Simulation summary

[r2SCAN] Mn3Cd2O8(110) slab (space group C2/m), thickness t = 5.0 Å (remark: not the ground state): electron affinity (EA) = 4.66 eV
[HSEsol] Pb5S2Se3 (space group Immm), (001) surface, 10.6 Å film: electron affinity (EA) = 4.27 eV
[HSEsol] Cd2MgSe2Te(11-20) slab (space group P3m1), thickness t = 6.6 Å: electron affinity (EA) = 3.60 eV
[HSEsol] BiSr2I(11-20) slab (space group R-3m), thickness t = 9.7 Å: electron affinity (EA) = 2.71 eV
[HSE06] ferrous sulphate(100) slab (space group Pmn2_1), thickness t = 8.9 Å (remark: not the ground state): electron affinity (EA) = 3.07 eV
[sX-LDA] RbSb(001) slab (space group P2_12_12_1), thickness t = 6.4 Å: electron affinity (EA) = 1.51 eV
[LDA] MoRbPO5Cl(100) slab (space group P4/nmm), thickness t = 6.5 Å: electron affinity (EA) = 3.93 eV
[BEEF-vdW] scheelite-type rubidium perrhenate(001) slab, thickness t = 16.2 Å: electron affinity (EA) = 3.43 eV
[TASK] Na2TiO3 (space group C2/c), (001) surface, 10.0 Å film: electron affinity (EA) = 0.53 eV
[SOGGA] Mg2K2Si2O7(10-10) slab (space group P-31m), thickness t = 13.2 Å: electron affinity (EA) = 0.77 eV
[HSE12s] gallium(III) phosphide(001) slab (space group P4_2/mnm), thickness t = 7.7 Å: electron affinity (EA) = 3.81 eV; vs experiment: GaP (F-43m): electron affinity = 4 eV (300 K)
[HSE06] GaNiF6(10-10) slab (space group R-3), thickness t = 4.2 Å (remark: doubtful: this k-mesh is coarse for a metal): electron affinity (EA) = 8.04 eV